With DFT-LDA, we obtain for orthorhombic magnesium mercury telluride MgHgTe2 in #74 (remark: doubtful: it includes the strain energy of another functional's geometry) a total-energy difference E − E(ordered P4/mmm) of 36.03 meV/atom.